First-principles data

Task: estimate the r²SCAN result for Zr6SnBi2 (#189).
Answer: formation energy from the elements -0.47 eV/atom

Task: estimate the HSE06 result for SnSiO4 (#91).
Answer: calculated electronic band gap 4.65 eV

Task: estimate the MS2 result for LiO3 (Imm2) (+2.4% shear strain between [010] and [100]).
Answer: electronic DOS in a window of about ±0.2 eV centered on the Fermi energy 0.191 states/eV per atom and mean Fermi speed 3.483 10⁵ m/s

Task: estimate the PBEsol result for MgHCl (#194) ((11-20) plane strained biaxially by +1.5%).
Answer: electron effective mass 0.40 m_e

Task: estimate the DD-r²SCANH result for Ba3ZnO4 (#38).
Answer: calculated electronic band gap 3.73 eV

Q: What does PBEsol give for ScHfRuIn (#99)?
A: The formation energy from the elements is -0.54 eV/atom.

Task: estimate the EAM (force field) result for Fe2Ni3Cu (P4/mmm).
Answer: volume 11.4 Å³/atom

Q: What does PET-OMat-S (machine-learned potential) give for FeAuPdMn (#119)?
A: The lowest optical phonon frequency at Γ (imaginary shown as negative) is 89.77 cm-1.